Simulation summary

Q: What does DFT (r2SCAN) give for the neutral point defect v$_{\mathrm{N}}$ in TiN (supercell size: 32 atoms)?
A: The mean outward shift of the defect site's first shell of neighbours is 0.070 Å and the largest shift of a host atom is 0.070 Å.

Q: What does DFT (r2SCAN) give for the neutral point defect Hg$_{\mathrm{Li}}$ in LiHg$_{3}$ (P6$_{3}$/mmc, #194) (supercell size: 24 atoms)?
A: The mean outward shift of the defect site's first shell of neighbours is 0.062 Å and the largest shift of a host atom is 0.076 Å.